A Ga vacancy defect (v_Ga) in zincblende gallium monoarsenide [F4̄3m] (charge 0, spin 3/2, about C3v symmetry, nucleus: As with 4 Ga at 2.45 to 2.47 Å, 6.9 Å from the atom with the most spin, mean of 6 alike) was studied in r²SCAN on HSE06 geometries, where its CQ(⁷⁵As) equals 13.3 MHz and its spin-up minus spin-down electron count in the atom's Voronoi cell equals 0.046 electrons. Within PBEsol on HSE06 geometries, As on the N site (As_N) in wurtzite aluminium nitride [P6₃mc] (charge +2, spin 1, about Cs symmetry, nucleus: As with 4 Al at 2.31 to 2.49 Å, part of the defect and with the most spin) is found to have a CQ(⁷⁵As) of -254 MHz and a spin-up minus spin-down electron count in the atom's Voronoi cell of 0.841 electrons.